Crystal & Space group & Case & Theory & Remark & Result \\
\hline
clean (100) surface of germanium with p(2×2) ordering of buckled dimers & - & I atom (bonded to Hf, and to Ge of the surface; I-Hf 2.86 Å, I-surface Ge 2.92 Å; one of 2 alike) of intact adsorbed HfI4, coverage 0.78 per nm² & r²SCAN on r²SCAN+rVV10 geometries & - & initial-state Bader charge of I (no core hole) -0.45 e; net Bader charge of the core-ionized iodine atom, core-hole charge included 0.06 e; adsorbate's uptake of Bader electrons in response to core ionisation (overstates the charge transfer) 0.33 \\
shorted capacitor of wurtzite Al0.67Sc0.33N (0001) on Pt(111) and under W-ended WN(0001) & - & 8 cation planes thick, ordered alloy with zigzag chains of the rarer cation, fcc Pt and NiAs-type WN strained to fit the film, abrupt single-domain model, polarized toward the top interface, at the interface that the polarization points toward & r²SCAN+rVV10 & not checked against measurements & interfacial Sc–W contact density (Sc in the film, W in the electrode) 25.3 per nm²; minimum distance between Sc in the film and W in the electrode 2.78 Å; mean contact distance between the film's scandium and the electrode's tungsten atoms 3.68 Å; interfacial Al–W contact density (Al in the film, W in the electrode) 21.7 per nm²; minimum distance between Al in the film and W in the electrode 2.92 Å; mean contact distance between the film's aluminum and the electrode's tungsten atoms 3.00 Å \\
silanol-terminated SiO2 (α-cristobalite, (101) face) with 4.9 single ≡Si–OH sites per nm² & - & Si atom (in C6H18ClInSbSi2; bonded to 3 C and Sb; one of 2 alike) of the adsorbed product of the step O-InCl2* + Sb(SiMe3)3 → O-InCl(Sb(SiMe3)2)* + SiMe3Cl (earlier: InCl3 monomer binds at O-H and loses Cl as HCl), coverage 0.61 per nm² & r²SCAN ΔSCF on r²SCAN+rVV10 geometries & not checked against measurements; the product may have lower forms & initial-state part of the Si 2p3/2 shift (relative to Si bonded to 3 C and Sb in gaseous Sb(SiMe3)3) 0.82 eV \\
antipolar orthorhombic (Pbca) Hf0.75Zr0.25O2 doped with 12.5 cat.% Al, charge-compensated by oxygen vacancies on 3.12% of the O sites & - & stress-free, one quasi-random Hf21Zr7Al4O62 cell & HSE06 on r²SCAN+rVV10 geometries & not checked against measurements & highest occupied electronic level measured from that of the polar Pca2_1 structure, with energies lined up at the anions -0.05 eV; CBM relative to the polar Pca21 phase's CBM, anion-aligned 0.03 eV \\
amorphous Si3N4 surface terminated with 4.3 NH2 and 4.3 NH per nm² & - & etch step (*N)Si(OH)3 + H2O(g) + H2O(g) → *NH + H2O(g) + Si(OH)4(g) (H2O breaking the last Si-N back bond, with a second H2O as the proton's relay; once the site has reacted with 2 H2O), at the Si that starts bonded to O at 1.63, O at 1.64, O at 1.64 and N at 1.71 Å, whose 1.71 Å bond breaks, 1.16 nm² cell & HSE06-D3(BJ)//r²SCAN+rVV10 & its edge-sharing tetrahedra may be unusually reactive; one patch of a glass that a learned potential made; one site of one small amorphous model; the surface is metastable, as it has a lower form & calculated electronic gap of the thin product slab (surface states included, no gas-phase products present) 4.25 eV; E_HOMO of the reacted slab (E_vac = 0, any gas product removed) -5.11 eV; lowest unoccupied energy level of the slab relative to vacuum after the reaction step and removal of any gaseous product -0.85 eV \\
α-quartz GeO2 & P3121, no. 152 & hafnium–hydrogen defect pair (Hf_Ge–H_i), charge 0, spin 1/2, about C1 symmetry, nucleus: O with 1 Ge at 1.72 Å and 1 Hf at 1.93 Å, 3.38 Å from the atom with the most spin & r²SCAN on HSE06 geometries & this charge is never the stable one & eQV_zz/h at the ¹⁷O nucleus -5.34 MHz; spin density integrated over the atom's Voronoi cell 0.024 electrons \\
bare Ag(111) substrate & - & ordered monolayer of the amine C8H19N (R-NH2 → RNH2*, R = octyl), 3.97 molecules per nm², 2 per cell & r²SCAN+rVV10 on rev-vdW-DF2 geometries & not checked against measurements; not every molecule is bonded to the surface & ΔE_rxn per molecule (vs uncoated surface + gas, negative if favourable) -1.15 eV \\
c-BN & - & magnesium-for-boron substitution, charge 0, spin 1/2, about C3v symmetry & PBEsol on HSE06 geometries & - & integrated spin density summed over all B sites 0.04 electrons; integrated spin density summed over all Mg sites 0.02 electrons; integrated spin density summed over all N sites 0.94 electrons \\
MoP & P-6m2, no. 187 & bismuth diffusion by exchange with a vacancy, on Mo's site, paired with a vacancy of Mo & r²SCAN & a structure wasn't relaxed in its final electronic state & Q_Bader(Bi), lowest-energy state 0.85 e; μ(Bi) in the lowest-energy state 0 Bohr magnetons; relaxation volume Ω_rel of the lowest-energy state 15.0 Å^3; minimum Bi-P distance in the ground state 2.65 Å; minimum Bi-Mo distance in the ground state 3.21 Å \\
3C-SiC & - & boron–vacancy defect pair (B_Si–V_Si), 3C polytype, charge -1, spin 1, about Cs symmetry & HSE & such values missed their lab check; the ground state is unsure; may be spin-contaminated; not corrected for spin contamination; values under 150 MHz may be the supercell's & ZFS parameter D (spin-spin only) 4972 MHz; absolute value of the rhombic ZFS parameter E (spin-spin part) 44 MHz \\
pristine β-Ga2O3(010) & - & surface Ga atom (bonded to 5 O; 1.7 Å below the adsorbate-free surface's top heavy atom) beside reacted HCl (split into Cl (on Ga) and H (on O)), coverage 0.73 per nm² & r²SCAN ΔSCF on r²SCAN+rVV10 geometries & its lab check passed, but had no case like this; the surface is metastable, as it has a lower form; its calibration, in a metal, may not carry over; other products may be lower & BE(Ga 2p3/2) relative to E_vac of the surface prior to adsorption (single-line experimental calibration) 1123.19 eV \\
P21/c-phase Hf0.5Zr0.5O2 with 12.5% of the cation sites taken by Gd and 6.25% of the anion sites taken by F & - & stress-free, one quasi-random Hf14Zr14Gd4O60F4 cell & r²SCAN & not checked against measurements & pseudocubic lattice parameter, shortest axis 5.205 Å; length of the middle pseudocubic axis 5.234 Å; max(apc, bpc, cpc) 5.367 Å \\
GaP & - & iridium-for-gallium substitution, charge +2, atom: P with 1 Ir at 2.27 Å and 3 Ga at 2.43 Å, 2.3 Å from the defect & r²SCAN ΔSCF & such values missed their lab check, which had only other elements; one k-point can split like atoms by about 0.3 eV & initial-state contribution to the P 2p core-level shift relative to the perfect crystal 1.30 eV \\
F2 on GaN(0001) with 75% of top Ga sites capped by NH2 and 25% by NH3 & - & coverage 0.95 per nm², reacted: split into F (unbound) and F (on Ga), 1 F-F bond opened & HSE06-D3//r²SCAN+rVV10 & not checked against measurements; the slab has an unscreened polarization field; other products may be lower & ΔE_ads, reactive, from the gas phase (exothermic < 0) -5.34 eV \\
aminated monoclinic HfO2(001), with 3.8 bridging NH2 and 3.8 bridging OH per nm², then modified (NH2 replaced by Cl: 3.8 per nm²) & - & recoil ejection of HfCl from the surface, kick along the outward normal to the group HfCl as a whole with ligands that it shared with its neighbours, which has 5 Hf-O and 1 Cl-Hf bonds to the surface and whose Hf lies 2.26 Å below the highest atom, 1.06 nm² cell at 0 K, one trajectory after a recoil of 14.53 eV, the departing fragment being the kicked atoms with any ligands that hung on them, less any that have broken away & r²SCAN molecular dynamics & may be off, as the trajectory didn't conserve energy well & m_sph of the departing fragment at t = 14.8 fs 0.00 Bohr magnetons; m_sph of the departing fragment at t = 31.3 fs 0.00 Bohr magnetons; m_sph of the departing fragment at t = 49.3 fs 0.00 Bohr magnetons; m_sph of the departing fragment at t = 71.8 fs 0.00 Bohr magnetons; m_sph of the departing fragment at t = 98.8 fs 0.00 Bohr magnetons; m_sph of the departing fragment at t = 132.25 fs 0.00 Bohr magnetons \\
adsorbate-free Mo(110) & - & surface Mo atom (bonded to H and 10 Mo, and to Si of the adsorbate; level with the adsorbate-free surface's top heavy atom; one of 2 alike) beside intact adsorbed SiH2(NEt2)2, coverage 0.65 per nm² & r²SCAN ΔSCF on r²SCAN+rVV10 geometries & its lab check passed, but had no case like this; at best metastable, as a reacted form is lower & Mo 3d5/2 core-level binding energy relative to EF (calibrated against one experimental peak) 227.55 eV; ΔEB(Mo 3d5/2) relative to the substrate line -0.35 eV; initial-state component of the Mo 3d5/2 binding energy shift with respect to the substrate line -0.31 eV; ΔBE_final(Mo 3d5/2) vs. substrate peak -0.04 eV \\
gaseous Zr(OMe)3(OSiMe3) & - & name: trimethoxo(trimethylsiloxo)zirconium & binary-encounter-Bethe (BEB) theory on Hartree-Fock orbitals with an ωB97M-V threshold & not checked against measurements & electron-impact total ionization cross section (TICS) at 70 eV 29.5 Å²; electron-impact total ionization cross section (TICS) at 100 eV 29.3 Å²; electron-impact total ionization cross section (TICS) at 200 eV 23.9 Å²; electron-impact total ionization cross section (TICS) at 500 eV 14.3 Å²; electron-impact total ionization cross section (TICS) at 1000 eV 8.73 Å² \\
the aqueous cleavage of the Si-N bond of Si(SiH3)2(NH2)-NHSiH3 (a cluster model of silicon-rich nitride) by OH⁻ & - & 3 further explicit waters, etchant at 1 mol/L, associative path & ωB97M-V/SMD//B3LYP-D4 & this method missed its lab check; the change with temperature is unreliable; ωB97M-V's Si-N barriers are far below those from measured etch rates & overall free-energy barrier ΔG‡ (80 °C, largest climb from the reactants or any earlier minimum) 65.5 kJ mol⁻¹; log10 of the per-bond transition state theory rate in s⁻¹ at 80 °C in 1 M etchant 3.2 \\
Si-C bond cleavage of the SiF3-CF3 cluster by the HF2⁻ anion in aqueous solution (pristine or plasma-exposed low-k film model) & - & 3 further explicit waters, etchant at 1 mol/L, an alternative to the lowest path found, associative path & PBE0-D3(BJ)/SMD//B3LYP-D4 & this method missed its lab check; rough, as a constrained structure stands in for a saddle & overall free-energy barrier ΔG‡ (25 °C, largest climb from the reactants or any earlier minimum) 121.1 kJ mol⁻¹ \\
V_O–H complex, with one H inside the vacancy, in a-InGaSnZnO (In:Ga:Sn:Zn = 2:1:1:2) & - & Fermi level at the conduction band minimum, against ½O2 and ½H2 & HISS & a learned potential made the glass; not checked against measurements; some of its traps are shallow in r2SCAN, and may ionise in a larger cell; at some sites another trap is over 1 eV lower & standard deviation of the defect formation energy across sites (q = -1) 0.56 eV \\
reaction Cu(P(CH3)3)(acac)* → Cu(CH3C(O)CHC(CH2)O)(P(CH3)3)* + H* on Al-terminated θ-CuAl2(001) precovered with 5.5 CH3 per nm² & - & 1.83 nm² cell, acac: acetylacetonate & harmonic transition-state theory on rev-vdW-DF2 & this method missed its lab check on clean surfaces' barriers; the surface itself rearranges; the layer rearranges into a higher form than its reference, and a lower one may exist; it may split as it lands; may be too fast, as any rise to the separated fragments isn't counted & log10 of the rate constant of the forward reaction in s⁻¹ at 200 °C -1.0; log10 of the rate constant of the forward reaction in s⁻¹ at 300 °C 1.5; log10 of the rate constant of the forward reaction in s⁻¹ at 400 °C 3.3 \\
Ru(acac)3(ads) on Ru(10-15) at a precoverage of 8.9 H nm⁻² & - & 1.69 nm² cell, acac: acetylacetonate & optB88-vdW//rev-vdW-DF2 & the same calculation in rev-vdW-DF2 missed its lab check on clean surfaces & ΔE_ads (negative for stable adsorption) -3.49 eV; change in adsorption energy relative to the clean surface (positive = weaker binding) 2.14 eV \\
Ge dangling bond back-bonded to two Ge and one O near the Al2O3/Ge(001) interface & - & 0.3 Å into the Ge from interface 2, the lower (001) face of Ge against Al2O3, total charge 0, reaction: Ge-H + H2O → Ge-OH + H2 & r²SCAN & one path at one site in one model; only H's modes are counted; not checked against measurements & ZPE correction to the forward barrier (H) -0.157 eV; zero-point vibrational energy (ZPVE) correction to the forward barrier height, deuterium case -0.111 eV; ΔZPE‡_rev (H) -0.058 eV; zero-point shift of the backward barrier, ²H -0.041 eV; zero-point vibrational energy (ZPVE) correction to the energy of reaction, with H -0.099 eV; reaction ZPE change, products minus reactants, with D -0.070 eV \\
ZrSiO4 & I41/amd, no. 141 & fluorine–phosphorus defect pair (F_O–P_Si), charge 0, atom: F with 2 Zr at 2.08 to 2.22 Å and 2 O at 2.41 to 2.47 Å, part of the defect & PBEsol ΔSCF on r²SCAN geometries & such values missed their lab check, which had only other elements & F 1s XPS chemical shift vs. F on the O site (q = +1) -3.13 eV \\